DFT results

## GaAu2PtSc4 (R-3m), constrained to the Sc4PtCu2Ga lattice
PBEsol results
density of electronic states g(E) within roughly 0.2 eV on either side of the Fermi level: 0.667 states/eV per atom
GH: 47.16 GPa
Young's modulus E in the Hill approximation: 128.4 GPa
C11: 234.7 GPa
C12: 128.5 GPa
C13: 101.2 GPa

## Al6W2Mo (C222), at a pressure of 6 GPa
CHGNet 0.3.0 (machine-learned potential) results
volume per atom: 14.8 Å³/atom

## Pb6Pd2Ni2Ca (Amm2)
BLYP results
density of electronic states g(E) within roughly 0.4 eV on either side of the Fermi level: 0.539 states/eV per atom

## ordered Cu2Al0.5In0.5S3 (Cm), uniaxially strained by -1% along [001]
PBEsol results
volume per atom: 18.5 Å³/atom

## Sn6Mn (Cmcm)
TM results
remark: doubtful: it includes the strain energy of another functional's geometry
E_f: 0.01 eV per atom

## Sr2CaAsPO8 (R3m)
HSE06+BSE results
lowest direct exciton binding energy: 1.236 eV
power reflection coefficient at 589 nm: 8.080 %
n(589 nm): 1.794

## TiTaHf2O8 (C222)
r2SCAN results
crystal density: 7.440 g cm⁻³
average distance from each atom to its closest neighbor: 2.005 angstrom
unit cell dimension a: 5.594 angstrom
unit cell dimension b: 10.19 angstrom
lattice constant c: 5.589 angstrom
⟨dNN⟩ (Ta site, 6-fold coordination): 1.998 angstrom

## InNa3Cl6 (R3), at a pressure of 2 GPa
HSE06 results
volume per atom: 23.7 Å³/atom

## Si7C (Pm), biaxial ε∥ = +2%, (100) plane
Tersoff (force field) results
volume per atom: 17.5 Å³/atom

## C5H3BrN2O2 (P1), at a pressure of 4 GPa
r2SCAN+D3(BJ) results
remark: doubtful
harmonic mean of the directional hole effective masses: 2.006 m₀

## Hf3Nb3Ru4Ir2 (P4/mmm), on the lattice of Hf3Zr3Ru4Ir2
r2SCAN-L results
density of electronic states g(E) within roughly 0.4 eV on either side of the Fermi level: 1.163 states/eV per atom

## Nb2Mo5W5 (P2/c), -0.5% biaxial strain in the (001) plane
HISS results
density of electronic states g(E) within roughly 0.4 eV on either side of the Fermi level: 0.329 states/eV per atom
energy difference ΔE with respect to the unstrained lattice: 1.463 meV atom⁻¹
mean in-plane stress (negative in compression): -3.088 GPa

## ZrHf2Pb2O8 (C2/m), at a pressure of 15 GPa
HSE06 results
theoretical energy gap: 4.27 eV

## Co3Cr (Pm-3m)
r2SCAN results
C44: 208.0 GPa
isotropic Poisson ratio (VRH): 0.262
longitudinal sound speed in the polycrystalline material: 7.416 km/s
transverse sound velocity vt of the polycrystalline aggregate: 4.211 km/s
ΘD (elastic): 643.2 K

## Ni3B2 (P4/mbm), at a pressure of 6 GPa
r2SCAN results
unit cell dimension a: 5.331 angstrom
lattice constant c: 2.863 angstrom
crystal density: 8.069 g cm⁻³
average distance from each atom to its closest neighbor: 2.008 angstrom
experiment: Ni3B2 (phase not stated) at ambient pressure: density = 7.5 g/cm³ (pycnometric)

## Tl2TeCl4I2 (I4/m)
PET-OMat-S (machine-learned potential) results
remark: without LO-TO splitting
highest phonon wavenumber at q = 0 (without LO–TO splitting): 254 1/cm

## PbGe3Te4 (R3m)
HSE06 results
unit cell dimension a: 8.579 angstrom
lattice constant c: 11.43 angstrom
crystal density: 6.395 g cm⁻³
average distance from each atom to its closest neighbor: 2.849 angstrom

## K2TeI2Br2 (Pmmn)
r2SCAN results
E_f: -1.26 eV per atom

## BaMoSe3 (P63/mmc), at 3 GPa
MS1 results
density of electronic states g(E) within roughly 0.2 eV on either side of the Fermi level: 0.388 states/eV per atom
spin polarization near EF: 64.66 %
highest spin magnetic moment among all atomic sites: 1.300 μB

## CoScBaO6 (P312)
BEEF-vdW results
volume per atom: 15.5 Å³/atom

## ordered CaHf0.5Ti0.5O3 (I4/m)
HSE06 results
volume per atom: 12.0 Å³/atom

## SrCuInS3 (Cmcm), -0.5% uniaxial strain along [001]
PBEsol results
theoretical direct gap Eg,dir: 0.578 eV

## Nb7Mo (I4/mmm)
PET-OMat-S (machine-learned potential) results
min. optical phonon freq. at Γ (imag. as negative): 101.7 1/cm

## cubic double perovskite strontium aluminum tantalate, uniaxially strained by +2% along [110]
HSE06+BSE results
lowest direct exciton binding energy: 0.689 eV
power reflection coefficient at 589 nm: 13.85 %
n(589 nm): 2.186

## ordered PtIn0.2Al0.8 (P4/mmm)
PET-OMAD-S (machine-learned potential) results
E_f: -0.84 eV per atom

## ZnTe (P42/mnm), +3% shear strain between [110] and [001]
HSE06 results
average distance from each atom to its closest neighbor: 2.634 angstrom
minimum first-shell distance around Te: 2.629 angstrom
longest center-to-vertex distance in the Te coordination polyhedron: 2.694 angstrom

## uranium trisilicide (Pm-3m)
PBEsol results
min. optical phonon freq. at Γ (imag. as negative): 188.2 1/cm

## Bi2Fe2Cs (I4/mmm)
PET-OMat-S (machine-learned potential) results
bulk modulus K: 38 GPa

## C28H22O2S4 (P21/c), at 0.5 GPa
HLE17 results
theoretical direct gap Eg,dir: 1.402 eV

## Pt2RhFe5 (P3m1)
MACE-MPA-0 (machine-learned potential) results
volume per atom: 13.5 Å³/atom

## Ag3CuSe2 (R32), -0.5% biaxial strain in the (11-20) plane
HSE06 results
volume per atom: 21.4 Å³/atom

## Co8HfMg3 (P3m1)
MS-B86bl results
density of electronic states g(E) within roughly 0.4 eV on either side of the Fermi level: 0.871 states/eV per atom
spin polarization near EF: -52.77 %
highest spin magnetic moment among all atomic sites: 1.631 μB